According to LDA, Co3 Ni1 Si8 in Pm-3m (remark: doubtful) has a density of states N(E) averaged over approximately E_F ± 0.4 eV of 0.303 states/eV per atom.
According to PBEsol, the (111) surface of CuNi3 in Pm-3m (8.1 Å film) has a mean nearest-neighbour distance of 2.434 Å, a film thickness t from the outermost nuclear positions of 6.129 Å and a minimum distance between any two atoms of 2.426 Å.
According to PET-OMat-S (machine-learned potential), a neutral missing aluminum atom (VAl) (next to 11 Al and 1 Cu) in Al7 Cu1 in Cmmm (32-atom cell, Cu-rich) has a formation enthalpy of 0.42 eV.
At the r2SCAN level, gamma-Ge3N4 in Fd-3m (remark: doubtful) shows a harmonic mean of the directional hole effective masses of 0.915 mₑ.